ordered PBr1.5I1.5 (space group P-6), under 3 GPa pressure
functional: rev-vdW-DF2
D(E) averaged from about 0.2 eV below to about 0.2 eV above E_F: 0.756 states/eV per atom

Ti4W5 (space group I4/mmm)
functional: optPBE-vdW
D(E) averaged from about 0.2 eV below to about 0.2 eV above E_F: 1.318 states/eV per atom

La2Pd4Al3Si (space group P-4m2), +2.4% equibiaxial strain in (100), other strain components zero
functional: rMS-RPBEl
remark: doubtful
D(E) averaged from about 0.2 eV below to about 0.2 eV above E_F: 0.620 states/eV per atom

Co3Sn2Sb (space group P4/mmm)
functional: r²SCAN
remark: doubtful
D(E) averaged from about 0.2 eV below to about 0.2 eV above E_F: 0.365 states/eV per atom

Ta8In (space group I4/mmm)
functional: AM05
D(E) averaged from about 0.2 eV below to about 0.2 eV above E_F: 0.985 states/eV per atom

FeCo2Ga (space group Fm-3m), under 3 GPa pressure
functional: GGA-PBEsol
D(E) averaged from about 0.2 eV below to about 0.2 eV above E_F: 0.289 states/eV per atom
average band velocity magnitude at E_F: 5.877 10⁵ m/s
spin polarisation of the electronic states near the Fermi level: 51.51 %
largest single-site spin moment (m_max): 2.707 μB

Ga2B2NAs3 (space group Amm2)
functional: r²SCAN
D(E) averaged from about 0.2 eV below to about 0.2 eV above E_F: 0.097 states/eV per atom

Pt5Cd (space group Cmmm)
functional: rVV10
D(E) averaged from about 0.2 eV below to about 0.2 eV above E_F: 0.951 states/eV per atom